DFT results

With r²SCAN, we obtain for V2GeC MAX phase a magnitude of e²qQ/h at the Ge site of 81.3 MHz, a position of the highest-frequency peak in the germanium NQR spectrum of 13.6 MHz, an EFG tensor eigenvalue V_zz for C of 0.06 ×10²¹ V/m² and an EFG asymmetry (C) of 0.00. Calculations on the strontium nickel aluminum silicide SrNiAl4Si2 (No. 123) with r²SCAN yield a worst-axis ρ_0λ of 31.5 ×10⁻¹⁶ Ω m². Calculations on alpha-copper(II) pyrophosphate with r²SCAN yield a density of states effective mass for electrons of 18 mₑ, a conduction band effective density of states N_c at 300 K of 1.9e+21 cm^-3, an energy separation to the next conduction band of the same spin of 0.00 eV, a hole effective mass m_h* of 13 mₑ, a hole density-of-states effective mass of 13 mₑ and a N_V (300 K) of 1.2e+21 cm^-3. Calculations on Yb2S3 (R-3c) with r²SCAN yield an intraband plasma frequency of 0.67 eV, a root mean square (RMS) electron velocity on the Fermi surface of 1.14 ×10⁵ m/s, a λ × ρ_0 of 192 ×10⁻¹⁶ Ω m², a ħω_p,min of 0.47 eV, a plasma frequency along the direction where it is highest of 0.74 eV and a product of resistivity and electron mean free path along the most favourable axis of 166 ×10⁻¹⁶ Ω m². With r²SCAN, we obtain for the scandium iridium germanide Sc2IrGe (No. 11) an intraband plasma frequency of 3.69 eV, a root mean square (RMS) electron velocity on the Fermi surface of 4.37 ×10⁵ m/s, a λ × ρ_0 of 18.0 ×10⁻¹⁶ Ω m², a ħω_p,min of 1.86 eV, a plasma frequency along the direction where it is highest of 5.70 eV and a product of resistivity and electron mean free path along the most favourable axis of 8.34 ×10⁻¹⁶ Ω m². With r²SCAN, we obtain for the strontium nickel iridium boride SrNiIrB2 (No. 119) a reflectivity (450 nm) of 36 %, a reflectivity (550 nm) of 44 %, a reflectivity (633 nm) of 46 % and a reflectivity (650 nm) of 48 %. Calculations on Rh2CuAl3 (Cmmm) with r²SCAN yield an intraband plasma frequency of 5.59 eV, a root mean square (RMS) electron velocity on the Fermi surface of 6.37 ×10⁵ m/s, a λ × ρ_0 of 11.2 ×10⁻¹⁶ Ω m², a ħω_p,min of 4.78 eV, a plasma frequency along the direction where it is highest of 6.07 eV and a product of resistivity and electron mean free path along the most favourable axis of 9.68 ×10⁻¹⁶ Ω m². Calculations on α-zirconium diantimonide with r²SCAN yield an intraband plasma frequency of 1.60 eV, a root mean square (RMS) electron velocity on the Fermi surface of 3.94 ×10⁵ m/s, a λ × ρ_0 of 80.7 ×10⁻¹⁶ Ω m², a ħω_p,min of 1.21 eV, a plasma frequency along the direction where it is highest of 1.97 eV and a product of resistivity and electron mean free path along the most favourable axis of 56.2 ×10⁻¹⁶ Ω m². With r²SCAN+U, we obtain for RbCeZn2Br8 (R-3) an average volume per atom of 33.9 Å3/atom. With r²SCAN+rVV10, we obtain for NaAg2I3 (Cc) an enthalpy of formation of -0.61 eV per atom. With r²SCAN, we obtain for Ba2RuCuGa6 (R-3m) an intraband plasma frequency of 2.61 eV, a root mean square (RMS) electron velocity on the Fermi surface of 3.55 ×10⁵ m/s, a λ × ρ_0 of 28.9 ×10⁻¹⁶ Ω m², a ħω_p,min of 2.33 eV, a plasma frequency along the direction where it is highest of 2.74 eV and a product of resistivity and electron mean free path along the most favourable axis of 26.0 ×10⁻¹⁶ Ω m². Calculations on Sc5Si2As (No. 140) with r²SCAN yield a Sc-3d N(E_F) per eV per Sc atom of 1.03, a Si-3p N(E_F) per eV per Si atom of 0.17, an As-4s N(E_F) per eV per As atom of 0.009 and an As-4p N(E_F) per eV per As atom of 0.048.